At the r²SCAN level, Ga2O5Sr2 (Pbca) shows a formation energy of -2.60 eV/atom.